{"formula": "O-deficient orthorhombic Pca2_1 Hf0.5Zr0.5O2 with uncompensated vacancies on 1.56% of the O sites", "case": "on a (001) polar-phase template at -2% epitaxial strain, in its own energetically favored orientation, one Hf16Zr16O63 quasirandom configuration", "xc": "r²SCAN+rVV10", "unit-cell volume per cation site [Å3]": 33.44, "mean in-plane stress (tensile positive) [GPa]": -0.2}
{"formula": "Y- and Ta-codoped o-Hf0.5Zr0.5O2 (Pca2₁), Y at 3.12% and Ta at 3.12% of the cation sublattice", "case": "stress-free, Hf15Zr15YTaO64 SQS supercell, one configuration", "xc": "DFT-r2SCAN", "one third of the trace of the static dielectric tensor at fixed strain": 24.0, "static dielectric constant along the long a axis at fixed strain": 20.8, "static relative permittivity εr along the b axis at constant strain": 26.2, "static dielectric constant along the polar c axis at fixed strain": 25.0}
{"formula": "zinc-blende AlAs", "sg": "F-43m", "case": "Sn_As defect", "xc": "DFT-r2SCAN", "QTAIM charge of the Sn atom with the defect in the +2 charge state [e]": -0.97, "QTAIM charge of the Sn atom with the defect in the 0 charge state [e]": -1.76, "QTAIM charge of the Sn atom with the defect in the -1 charge state [e]": -2.18}
{"formula": "gas-phase dissociative electron attachment e⁻ + HfEt(NMe2) → HfEt + NMe2⁻", "xc": "ωB97M-V//ωB97X-D3(BJ)", "remark": "not checked against measurements; the spin-orbit correction may lower a closed shell slightly too much", "thermochemical threshold Eth(0 K) [eV]": 3.47}
{"formula": "an isolated pair of neutral Si and Re atoms", "case": "lowest electronic state found, head-on collision, by centre-of-mass energy", "xc": "scalar-relativistic r²SCAN", "remark": "not checked against measurements; lacks spin-orbit coupling, which matters here", "distance of closest approach at 1 eV [Å]": 1.700, "distance of closest approach at 3 eV [Å]": 1.640, "distance of closest approach at 10 eV [Å]": 1.501, "distance of closest approach at 30 eV [Å]": 1.296, "distance of closest approach at 100 eV [Å]": 1.033}
{"formula": "α-Al2O3(0001) surface without adsorbates", "case": "band of the antisymmetric Si-C stretch of CH3 bonded to Si (mixed with the rock of CH3 bonded to Si; one mode per cell) at the reacting site after the step SiMe3(NMe2) → SiMe3* + NMe2*, A_cell = 1.4 nm²", "xc": "rev-vdW-DF2", "remark": "not checked against measurements; the product may have lower forms", "per-cell infrared absorption intensity for light polarized normal to the surface [km/mol]": 12}
{"formula": "intermetallic Pd5Al3", "sg": "Pbam", "case": "r²SCAN geometry, c < a < b setting", "xc": "r²SCAN with spin–orbit coupling", "mean Fermi velocity vF [×10⁵ m/s]": 5.19}
{"formula": "Ir(111) at a terrace loading of 1.0 O/nm²", "case": "etch step *IrO + *O → IrO2(g) (the Ir is an adatom, and takes O from the terrace), A = 1.02 nm² per surface cell", "xc": "r²SCAN+rVV10", "remark": "not checked against measurements; a higher saddle may lie on the way", "reaction barrier [eV]": 1.04, "activation energy of the reverse reaction, measured from the adsorbed products [eV]": 0.46}
{"formula": "Ta impurity at the hcp Ru (10-13)[1-210] symmetric tilt GB", "case": "solute coverage 1.5 atoms/nm²", "xc": "DFT-PBEsol", "remark": "the same calculation in r2SCAN missed its lab check", "E_seg at the most stable site (reference: most stable site in bulk Ru, negative = bound) [eV]": -0.61}
{"formula": "disordered RuO2 layer on Ru(0001), with 3.8 OH per nm² (a model of ruthenium's native oxide)", "case": "reaction Ru(tmm)(CO)3 → Ru(tmm)(CO)2* + CO (Ru(tmm)(CO)3 = tricarbonyl(trimethylenemethane)ruthenium), 1.57 nm² cell", "xc": "optB88-vdW//r²SCAN+rVV10", "remark": "not checked against measurements; its electronic state is in doubt; one patch of a glass that a learned potential made; other bonds change too", "energy of the separated products relative to the separated reactants [eV]": 0.43}
{"formula": "the gas-phase dissociative ionization e⁻ + RuMe(CO) → Ru(CO)⁺ + CH3 + 2 e⁻", "xc": "r²SCAN-D4//ωB97X-D3(BJ)", "remark": "not checked against measurements", "thermochemical threshold Eth(0 K) [eV]": 10.06}
{"formula": "HF adsorbed on Mo(321) precovered with 10.8 F per nm²", "case": "1.11 nm² cell", "xc": "optB88-vdW//rev-vdW-DF2", "remark": "the same calculation in rev-vdW-DF2 missed its lab check on clean surfaces", "adsorption energy (negative values indicate binding) [eV]": -0.29}
{"formula": "the reactant complex of the gas-phase reaction MoOF4 + Si(OH)(OSiH3)3 → MoO(OSi(OSiH3)3)F3 + HF", "case": "singlet; second reactant: a molecular model of a lone silanol; surface modeled: silica", "xc": "PW6B95-D3(BJ)//ωB97X-D3(BJ)", "remark": "not checked against measurements", "enthalpy relative to the separated reactants at 298 K [kJ mol⁻¹]": -77.7}
{"formula": "CH2C(O)CHN(CH2)CH2O on Cu(111)", "xc": "RPBE//rev-vdW-DF2", "remark": "the same calculation in rev-vdW-DF2 missed its lab check", "energy of formation from CH4(g), H2O(g), NH3(g) and H2(g) [eV]": 10.21}
{"formula": "single V atom on free-standing ML 1T-PtSe2 with a top-bottom Se vacancy pair at the shortest possible separation", "xc": "rev-vdW-DF2 on r²SCAN+rVV10 geometries", "remark": "the same calculation in r2SCAN+rVV10 missed its lab check; may not be converged", "energy of the transition state for crossing the sheet, with the free atom as zero [eV]": -4.82, "relative energy of the pass-through transition state (zero: adatom on pristine sheet) [eV]": -1.75}
{"formula": "zinc blende GaN co-doped with 8.33% Ca and 8.33% Si on the cation sites", "case": "stress-free, Ga40Ca4Si4N48 SQS supercell, one configuration", "xc": "DFT-PBEsol", "remark": "not checked against measurements", "lattice constant a [Å]": 4.527}
{"formula": "aqueous cleavage of the Si-O bond of Si(OSi(OH)3)(OH)2-OSi(OH)3 (a cluster model of SiO2) by H3PO4", "case": "1 M etchant, 3 more waters treated explicitly, associative channel, distinct from the lowest-lying path found", "xc": "ωB97M-V/SMD//B3LYP-D4", "remark": "this method missed its lab check", "ΔG‡ at 25 °C (maximum rise in G from the reactants or any prior minimum) [kJ mol⁻¹]": 63.4}
{"formula": "OH-terminated amorphous SiO2 (4.1 OH nm⁻²)", "case": "(cyclopentadienyl)trimethoxohafnium adsorbed on a full inhibitor layer of acetic acid (bound by AcOH + OH* → C2H3O2* + H2O; 3.4 per nm²), less one molecule per cell,, slab cell with a surface area of 1.45 nm²", "xc": "optB88-vdW//r²SCAN+rVV10", "remark": "not checked against measurements; one patch of a glass that a learned potential made; the slab has a lower form", "molecular adsorption energy (negative if bound) [eV]": -1.28}
{"formula": "gaseous BCl(OiPr)⁺", "case": "singlet, cation of: chloro(isopropoxo)boron", "xc": "ωB97X-D3(BJ)", "Hirshfeld charge on B [e]": 0.47, "Hirshfeld charge on Cl [e]": 0.20, "Hirshfeld charge of the isopropoxy group [e]": 0.33}
{"formula": "dissociative electron attachment to gas-phase MoFCl2 yielding F⁻ and MoCl2", "xc": "PBE0-D3(BJ)//ωB97X-D3(BJ)", "remark": "not checked against measurements", "thermochemical threshold Eth(0 K) [eV]": 1.89}
{"formula": "wurtzite AlN", "sg": "P63mc", "case": "Ge on Al's site, charge +1, no free-carrier scattering, 1e20 defects/cm³, 300 K, relaxation-time approximation", "xc": "r²SCAN + T-matrix and Boltzmann transport", "remark": "this method missed its lab check on dopants that give free carriers; the defect's scattering is probably a little low", "ν at 50% cumulative κL [THz]": 3.6, "MFP below which phonons contribute 50% of the lattice thermal conductivity [nm]": 400}
{"formula": "free-standing (011) slab of monoclinic (P21/c) Hf0.5Zr0.5O2 with 6 cation layers", "case": "interleaved Hf and Zr atomic planes, adsorbate-free", "xc": "PBEsol on r²SCAN+rVV10 geometries", "remark": "not checked against measurements", "surface energy γ (mean of both faces) [J m⁻²]": 1.55, "relative energy with the bulk monoclinic (P21/c) phase set to zero [meV per cation]": 607.6, "size of the vacuum-level shift from one face to the other [eV]": 0.00}
{"formula": "OH-terminated amorphous TiO2 (4.1 OH nm⁻²)", "case": "reaction O-H* + Ru(tmm)(CO)3 → O-Ru(CO)3(tmm·H)* (Ru(tmm)(CO)3 = tricarbonyl(trimethylenemethane)ruthenium) at a full inhibitor layer of 3-hexyne (bound by hexyne + H* → C6H11*; 2.7 per nm²), less one molecule per cell,, supercell area 1.46 nm², p_gas = 10 Pa", "xc": "transition-state theory on HSE06-D3(BJ)//r²SCAN+rVV10", "remark": "not checked against measurements; one patch of a glass that a learned potential made; with estimated vibrations", "Ea(from adsorbed state, 250 °C) in the Arrhenius rate law [eV]": 1.25, "decadic logarithm of the rate coefficient in s⁻¹ for reaction out of the adsorbed state at 250 °C": 0.1, "log10 of the reverse rate constant in s⁻¹ at 250 °C": 1.7, "log10(forward TOF / s⁻¹) at 250 °C, without the back reaction": -7.2}
{"formula": "NiAl(110) (clean surface)", "case": "surface Al atom (bonded to 6 Ni and 2 Al, and to O of the adsorbate; 0.2 Å above the adsorbate-free surface's top heavy atom) beside intact adsorbed acetic acid, at a coverage of 1.08/nm²", "xc": "RPBE ΔSCF on r²SCAN+rVV10 geometries", "remark": "its lab check passed, but had no case like this; its calibration, in a metal, may not carry over; at best metastable, as a reacted form is lower", "Al 2p3/2 core-electron binding energy (CEBE) from EF on a scale anchored to one measured line [eV]": 72.97}